SnNi2P [Pnma]; PBEsol+DMFT at 600 K with a fixed double counting; magnetic ions' share of the states at the poorer edge of the gap by DMFT, taken as 0 if there is no gap or a wide band sets it: 0.00 %